the reaction CH4* → CH3* + H* on Mo(321) precovered with 5.4 C per nm², 1.11 nm² cell
functional: rev-vdW-DF2
remark: this method missed its lab check on clean surfaces' barriers; the layer has a lower arrangement that the search missed; the surface itself rearranges; counts from the reactant's rearranged layer; it binds differently on the clean surface
transition-state energy relative to that on the clean surface, both referenced to the gas phase: -0.31 eV

reaction of adsorbed RhCl(CO)2 with adsorbed O to give adsorbed RhCl(CO) and adsorbed CO2 on Rh(111) pre-covered with 6.0 O atoms per nm², in-plane cell area 1.01 nm²
functional: RPBE//rev-vdW-DF2
remark: the layer rearranges into a higher form than its reference, and a lower one may exist; the barrier may be too low, as DFT didn't follow the whole path; the clean surface's value is doubtful
transition-state energy relative to that on the clean surface, both referenced to the gas phase: 1.49 eV

reaction Al(acac)* → Al* + acac* on Al-terminated θ-CuAl2(001) precovered with 10.9 O per nm², 1.46 nm² cell, acac: acetylacetonate
functional: r²SCAN+rVV10//rev-vdW-DF2
remark: the same calculation in rev-vdW-DF2 missed its lab check on clean surfaces' barriers; the layer has a lower arrangement that the search missed; the saddle has no imaginary mode on a rigid slab; the surface itself rearranges; counts from the reactant's rearranged layer; the top may be too high, as its layer is in a higher form than the reactant's; may include a further rebuilding of the surface; the barrier may be too low, as DFT didn't follow the whole path
transition-state energy relative to that on the clean surface, both referenced to the gas phase: 0.30 eV

reaction Ir(EtCp)(cod)* + O* → Ir(cyclo[C(CHCH3)CHCHCHCH])(cod)* + OH* on Ir(111) precovered with 5.0 O per nm², 1.61 nm² cell, cod: 1,5-cyclooctadiene
functional: r²SCAN+rVV10//rev-vdW-DF2
remark: the same calculation in rev-vdW-DF2 missed its lab check on clean surfaces' barriers; the clean surface's cell may differ in width
transition-state energy relative to that on the clean surface, both referenced to the gas phase: -0.07 eV

HCOOH* → CHOH* + O* on Ru(0001) precovered with 5.9 CO/nm², in-plane cell area 1.02 nm²
functional: RPBE//rev-vdW-DF2
transition-state energy relative to that on the clean surface, both referenced to the gas phase: 0.54 eV

dissociation step Ni(CO)4(ad) → Ni(CO)3(ad) + CO(ad) on Ni/Si-terminated NiSi(111) precovered with 2.6 × 10¹⁴ Si atoms/cm², in-plane cell area 1.16 nm²
functional: r²SCAN+rVV10//rev-vdW-DF2
remark: the same calculation in rev-vdW-DF2 missed its lab check on clean surfaces' barriers; only an estimate, as no saddle converged; it binds differently on the clean surface; the clean surface's value is doubtful
transition-state energy relative to that on the clean surface, both referenced to the gas phase: 1.46 eV

the reaction Al(CH3)3* → Al(CH3)2* + CH3* on Al/Ni-terminated NiAl(110) precovered with 1.2 acac per nm², 1.64 nm² cell, acac: acetylacetonate
functional: rev-vdW-DF2
remark: this method missed its lab check on clean surfaces' barriers; the clean surface's cell may differ in width
transition-state energy relative to that on the clean surface, both referenced to the gas phase: -0.08 eV

the reaction MoCl5* → MoCl4* + Cl* on Si-terminated tetragonal MoSi2(112) precovered with 19.4 Mo per nm², 1.24 nm² cell
functional: rev-vdW-DF2
remark: this method missed its lab check on clean surfaces' barriers; the saddle has no imaginary mode on a rigid slab; the clean surface's value is doubtful; further bonds break past the saddle
transition-state energy relative to that on the clean surface, both referenced to the gas phase: -4.66 eV